DFT results

tetragonal Ba1 O6 Rb1 W1 Y1 (space group P4/nmm) by strained cells' stresses (r²SCAN) => longitudinal modulus used as AMSET input 252 GPa